1. am-InGaZnO$_{4}$, Ga atom (bonded to 4 O; 2.67 Å from the defect) at interstitial H (charge -1; as a hydroxyl; nearest metals Zn at 2.3 Å, Ga at 2.4 Å, Zn at 2.6 Å, Ga at 2.7 Å and Zn at 2.7 Å): DFT (r2SCAN) (remark: such values missed their lab check; a learned potential made the glass; the structure isn't a minimum in HSE06; it may ionize in a larger cell; metals trap two of the electrons, and in HSE06 such forms are almost never as stable as charge +1; includes a lasting rearrangement of the glass) ⁷¹Ga quadrupole coupling C_Q (eQV_zz/h) 11.2 MHz, EFG asymmetry parameter η 0.82
2. amorphous Si3N4 with 4.3 NH2 and 4.3 NH per nm², dicarbonyl(methylcyclopentadienyl)(nitrosyl)molybdenum adsorbed on a full inhibitor layer of acetylacetone (enol) (bound by Hacac + NH2* → C5H7O2* + NH3; 3.4 per nm²), 1.16 nm² cell, gas at 10 Pa: transition-state theory on optB88-vdW//r2SCAN+rVV10 (remark: not checked against measurements; one patch of a glass that a learned potential made; the slab has a lower form; with estimated vibrations) log10 of the equilibrium fractional coverage by the intact molecule at 250 °C, ignoring reactions -6.9